reaction MoO(PhMe)* → MoO* + PhMe* on Mo(110) by r²SCAN+rVV10//rev-vdW-DF2 (remark: this method puts whole depositions too far uphill) => reaction energy at infinite separation of the adsorbed species 0.33 eV